Compound & System & Method & Remark & Result \\
\hline
single In atom on unsupported pristine trigonal-prismatic (1H) monolayer MoS$_2$ at 4% equibiaxial tensile strain & - & HSE06+rVV10 on r2SCAN+rVV10 geometries & not checked against measurements & penetration barrier through the sheet from the landing site 4.11 eV \\
one Re atom on free-standing monolayer 1H-MoTe2 with one Te vacancy in the upper face & - & r2SCAN+rVV10 & not checked against measurements; the top is a crossing of two electronic states; from below, a trap on the path costs more to leave; assumes that the spin changes freely & crossing barrier from the upper face to the lower face, with the landed adatom as initial state 4.56 eV; energy barrier for penetration through the sheet from below, measured from the landing site 0.10 eV \\
single Nb atom on free-standing ML 1T-PtSe$_2$ with a top-bottom Se vacancy pair at the shortest possible separation & - & HSE06+rVV10 on r2SCAN+rVV10 geometries & not checked against measurements; may not be converged; a trap on the path costs more to leave & penetration barrier through the sheet from the landing site 0.94 eV \\
one F atom on free-standing monolayer h-BN with a single N vacancy & the relaxed defect's two sides differ, and one is called the upper & HSE06-D3(BJ) on r2SCAN+rVV10 geometries & r2SCAN+rVV10 missed the one such barrier measured; only between two bound sites, not for getting free; leaving the opening costs more; partly strain, at r2SCAN+rVV10's lattice constant & above-to-below crossing barrier from the landing site 3.62 eV; penetration barrier from the landing site, approaching from below 3.62 eV \\
lone potassium adatom on suspended monolayer 1H-MoTe$_2$ with a molybdenum monovacancy & - & rev-vdW-DF2 on r2SCAN+rVV10 geometries & not checked against measurements; assumes that the spin changes freely & penetration barrier through the sheet from the landing site 2.61 eV \\
one Re atom on free-standing monolayer 1H-MoS2 with O in place of both S atoms of one column & - & r2SCAN+rVV10 & not checked against measurements; a trap on the path costs more to leave & penetration barrier through the sheet from the landing site 1.81 eV \\
one S atom on free-standing monolayer h-BN with a six-atom hole (one ring) whose 6 rim atoms each carry one H & - & HSE06-D3(BJ) on r2SCAN+rVV10 geometries & r2SCAN+rVV10 missed the one such barrier measured; bonds of the sheet break open; the atom probably desorbs more easily than it passes; partly strain, at r2SCAN+rVV10's lattice constant & penetration barrier through the sheet from the landing site 2.19 eV \\
one Cl atom on free-standing graphene with one divacancy (V2) & - & HSE06-D3(BJ) on r2SCAN+rVV10 geometries & r2SCAN+rVV10 missed the one such barrier measured; bonds of the sheet break open; partly strain, at r2SCAN+rVV10's lattice constant & penetration barrier through the sheet from the landing site 1.28 eV; transition-state energy for permeation relative to the free atom -0.05 eV; permeation transition-state energy relative to ½ Cl$_2$ 1.27 eV; TS energy for passing through the layer relative to the pristine-layer adatom 0.63 eV \\
one F atom on defective freestanding ML 1H-WSe$_2$ (single Se vacancy in the top plane) & - & RPBE-D3(0) on r2SCAN+rVV10 geometries & r2SCAN+rVV10 missed the one such barrier measured; bonds of the sheet break open; the atom probably desorbs more easily than it passes; partly strain, at r2SCAN+rVV10's lattice constant & above-to-below crossing barrier from the landing site 4.83 eV; penetration barrier from the landing site, approaching from below 2.77 eV \\
one V atom on free-standing monolayer 1H-MoSe2 with O in place of one Se of the upper face & - & rev-vdW-DF2 on r2SCAN+rVV10 geometries & not checked against measurements; a trap on the path costs more to leave; assumes that the spin changes freely & crossing barrier from the upper face to the lower face, with the landed adatom as initial state 1.42 eV; energy barrier for penetration through the sheet from below, measured from the landing site 1.06 eV \\
single K atom on free-standing monolayer 1H-MoSe$_2$ with a V_MoSe6 vacancy complex (one Mo and its six Se neighbours missing) & - & r2SCAN+rVV10 & not checked against measurements; the empty opening is metastable; leaving the opening costs more & penetration barrier through the sheet from the landing site 0.97 eV \\
one Cs atom on free-standing pristine monolayer 1T-PtS2 & - & rev-vdW-DF2 on r2SCAN+rVV10 geometries & not checked against measurements & penetration barrier through the sheet from the landing site 7.91 eV \\